Simulation summary

According to one-shot HSE06 on r²SCAN+rVV10 orbitals and geometries, an isolated slab with 6 metal-atom layers built from bulk P42/nmc Hf0.5Zr0.5O2 in the (101) orientation (indexed on a 3.6 × 3.6 × 5.2 Å cell, Hf and Zr in alternate planes, 1×2 cell, bare, doped with 1 Si for Hf per 90 Å² cell, dopants in the second cation layer at the face with the lower vacuum level before doping) (remark: the same calculation in r2SCAN+rVV10 missed its lab check) has a segregation energy from the film's middle (negative if favorable) of -0.154 eV per Si.